Simulation summary

According to r²SCAN, an O atom (bonded to 1 In and 2 Ga; 3.06 Å from the defect) at interstitial H (charge -1; as H on metal; nearest metals Ga at 1.9 Å, In at 1.9 Å, Ga at 3.2 Å, Ga at 3.2 Å and Ga at 3.4 Å) in amorphous form of InGaZnO₄ (remark: not checked against measurements; a learned potential made the glass; usually not the lowest form at this charge; includes a lasting rearrangement of the glass; without the cell's charged background, about 0.2 eV higher per unit of positive charge; with the core hole its sign may differ) has an O 1s XPS binding energy shift (initial-state approximation) referenced to the mean of all O sites in the defect-free film of 0.45 eV and a defect-induced initial-state shift in the O 1s binding energy of the same atom of -0.10 eV.